Simulation summary

DD-PBE0 on HSE06 geometries gives the Mg_{Hf}–Si_{Hf} complex in monoclinic hafnium dioxide (charge -1, spin 1/2, about C1 symmetry, nucleus: O with 1 Si at 1.72 Å and 1 Hf at 2.20 Å, with the most spin) (remark: this charge is never the stable one) an isotropic hyperfine interaction with the oxygen-17 nucleus of -65.3 MHz, a ¹⁷O dipolar hyperfine coupling T (A∥ = a_iso + 2T) of -86.8 MHz, a nuclear quadrupole coupling constant of ¹⁷O of 8.19 MHz and an integrated spin magnetization in the atom's Voronoi volume of 0.529 electrons.
r2SCAN on HSE06 geometries gives the C_{O}–La_{Zr} complex in monoclinic zirconium oxide (space group P21/c) (charge 0, spin 1/2, on the O site with 4 Zr at a mean 2.21 Å, about C1 symmetry, nucleus: O with 4 Zr at 2.13 to 2.39 Å, 2.63 Å from the atom with the most spin) (remark: in a test radical the isotropic part was over 25% off the all-electron value) an isotropic hyperfine interaction with the oxygen-17 nucleus of -11.8 MHz and a ¹⁷O dipolar hyperfine coupling T (A∥ = a_iso + 2T) of -4.15 MHz.
HSE06 predicts that Mg on Al's site next to interstitial H in θ-Al2O3 (space group C2/m) (charge -1, spin 1/2, on the Al site with 6 O at a mean 1.93 Å, about C1 symmetry, nucleus: O with 3 Al at 1.77 to 1.87 Å, 2.26 Å from the atom with the most spin) (remark: this charge is never the stable one) has an isotropic hyperfine interaction with the oxygen-17 nucleus of -33.5 MHz, a ¹⁷O dipolar hyperfine coupling T (A∥ = a_iso + 2T) of -5.57 MHz, a nuclear quadrupole coupling constant of ¹⁷O of 3.06 MHz, a quadrupole asymmetry parameter of 0.12, an integrated spin magnetization in the atom's Voronoi volume of 0.032 electrons and a s-projected spin magnetization within the atom's PAW sphere of 0.004 electrons.